[r2SCAN+U] ScWO4 (Cmmm): cell volume per atom = 11.7 Å^3/atom
[r2SCAN+rVV10] Sr2MgP2 (Cmc21): mass per unit volume = 3.26 g/cm³, energy above the lowest-energy combination of other phases = -26 meV per atom, E_coh = 3.80 eV per atom
[DFT (r2SCAN)] CsY2CuS4 (Cmcm): mass per unit volume = 4.29 g/cm³, energy above the lowest-energy combination of other phases = -7 meV per atom, E_coh = 4.98 eV per atom
[DFT (r2SCAN)] Nb3VO8 (Cm): net magnetic moment μ = 0.00 μB per atom